First-principles data

Task: estimate the r2SCAN+rVV10 result for C6H6CeNO8S (P-1).
Answer: CBM effective mass 13.00 mₑ

Task: estimate the r2SCAN meta-GGA result for RbBiIF3 (C2/m).
Answer: CBM effective mass 1.70 mₑ

Q: What does r2SCAN meta-GGA give for TmSbO4 (P21/c)?
A: The CBM effective mass is 0.50 mₑ.

Q: What does r2SCAN+rVV10 give for CsLiZnCl4 (P21/m)?
A: The CBM effective mass is 0.48 mₑ.

Task: estimate the r2SCAN+U+rVV10 result for MnRe2O8 (C2/m).
Answer: CBM effective mass 2.70 mₑ

Task: estimate the r2SCAN meta-GGA result for TlSr2OsO6 (P1).
Answer: CBM effective mass 4.30 mₑ

Q: What does r2SCAN meta-GGA give for CsPu3F9 (Amm2)?
A: The CBM effective mass is 13.00 mₑ.

Q: What does r2SCAN+rVV10 give for InAlS3 (Cmc21)?
A: The CBM effective mass is 0.62 mₑ.

Q: What does r2SCAN+rVV10 give for CsYBeTe3 (Cmcm)?
A: The CBM effective mass is 0.54 mₑ.

Task: estimate the r2SCAN+U+rVV10 result for Tl2MnPuCl8 (P2/m).
Answer: CBM effective mass 43.00 mₑ

Task: estimate the r2SCAN+rVV10 result for NaTl2F3 (Immm).
Answer: CBM effective mass 0.33 mₑ

Task: estimate the r2SCAN+U+rVV10 result for C4H6NiO6 (P21/c).
Answer: CBM effective mass 18.00 mₑ

Q: What does r2SCAN+rVV10 give for CeBiCl6 (C2/m)?
A: The CBM effective mass is 4.10 mₑ.

Q: What does r2SCAN+rVV10 give for KNa(SH)2 (C2/m)?
A: The CBM effective mass is 0.38 mₑ.

Task: estimate the r2SCAN+rVV10 result for Fr5AgO2Se (P4/mmm).
Answer: CBM effective mass 0.45 mₑ

Task: estimate the r2SCAN meta-GGA result for ScNpO3 (Pnma).
Answer: CBM effective mass 6.00 mₑ